Computed values

Task: estimate the r2SCAN+rVV10 result for ordered ZrPtTe1.5Se2.5 in Pm, no. 6 (uniaxial [010] strain of +1.6%).
Answer: longest distance from Pt to its first shell of neighbours 2.642 Å and mean transverse strain -0.520 %

Task: estimate the mBEEF result for zinc-blende MgSe in F-43m (+3.38% shear strain between [001] and [110]).
Answer: hole mass (harmonic mean over directions) 0.657 m_e, energy relative to the unstrained cell 2.731 meV/atom and shear stress 0.989 GPa